Simulation summary

Compound  Symmetry  System  Theory  H–O bond length at the defect [Å]  H...O separation between the hydrogen of the defect and the closest acceptor it points towards [Å]
monoclinic HfO2  P21/c  Sc–H complex (Sc_Hf–H_i), defect charge 0, C1 point symmetry  HSE06 at r2SCAN's lattice  0.981  1.808